Co4NiAu (space group P4/mmm, no. 123) by LDA (VWN) => calculated band gap 0.00 eV
NaCu2PSe4 (space group I-42m, no. 121) by HSE06 => electron effective mass m* 0.20 m_0
Ca3SeTe2 (space group Immm, no. 71) by vdW-DF3-opt2 (remark: without LO-TO splitting) => ω_max(Γ) 196 cm-1
ScCu2Al3 (space group P6/mmm, no. 191) by HSE06 => C33 224.5 GPa, C44 81.94 GPa, VRH Poisson's ratio 0.203, polycrystalline longitudinal sound velocity 6.853 km/s, polycrystalline transverse sound velocity 4.184 km/s, Debye temperature (elastic) 548.2 K